First-principles data

We ran HSE06 on r²SCAN geometries on a Ga atom (bonded to 5 O at 1.90 to 2.11 Å) in amorphous phase of InGaZnO4 (270 K/ps quench) (pristine structure from quench run 4) (remark: such values missed their lab check; a learned potential made the glass) and found that its quadrupole coupling C_Q of ⁷¹Ga is -11.6 MHz.